Computed values

compound; symmetry; case; experiment; functional; remark; result
tetragonal ZnTa2Zr; P4mm, no. 99; -; -; r²SCAN; -; E_f -0.10 eV atom⁻¹
Hg5GaP2O; P-1; -; -; r2SCAN+rVV10; -; average volume per atom 23.2 Å³ per atom
NaBa3Sc2InAs2O5; I-4m2; (101) surface; -; r²SCAN; may be polar; specific surface energy 0.83 J m⁻²
orthorhombic Bi2SiS5; P2_12_12_1, no. 19; -; -; r2SCAN+rVV10; -; net spin moment 0.00 μB per atom
monoclinic ZrRhCoTe6; P2_1/m, no. 11; -; -; r2SCAN+rVV10; the magnetic order is undecided; net spin moment 0.05 μB per atom
2H-SnS2; P-3m1; -; density = 4.51 g/cm³ (hexagonal), cohesive energy = 3.49 eV per atom (heats of formation); r2SCAN+rVV10; -; "mass density 4.39 g/cm³; energy above the lowest-energy combination of other phases -86 meV/atom; cohesive energy (E_coh) 3.73 eV atom⁻¹"
orthorhombic Mg3O5Te; Cmc2_1, no. 36; -; -; r2SCAN+rVV10; -; net spin moment 0.00 μB per atom
triclinic In2NiO5; P-1, no. 2; -; -; r2SCAN+U; the magnetic order is undecided; "maximum local moment m_max 0.78 μB; saturation magnetisation μ_0M_s 0.00 T; abs(P(EF)) 97 %; energy advantage of parallel spin alignment over the best alternative arrangement 1 meV per magnetic atom"
U3Si; C2/m; -; U3Si (I4/mcm): formation enthalpy = -22 kcal/mol, or -0.239 eV/atom (298 K); r²SCAN; -; E_f -0.20 eV atom⁻¹
La2Be2GeSi; P-6m2; (20-23) surface; -; r²SCAN; -; specific surface energy 1.27 J m⁻²
Sc3GaN4; P3m1; -; -; r²SCAN; -; E_f -1.76 eV atom⁻¹
monoclinic Ir5CaSi3; P2_1/m, no. 11; -; -; r²SCAN; -; E_f -0.78 eV atom⁻¹